Calculated properties

According to r2SCAN+D3(BJ), a two-dimensional crystal of MoWSe4 (space group C2/m, No. 12) (number of layers: 1) has an energy of cleavage of 0.45 J m-2.